At the DFT (r2SCAN) level, HfTi3Si2Ge2 (space group No. 6) (-0.75% equibiaxial strain in (001)) shows a volume of 15.8 Å³/atom.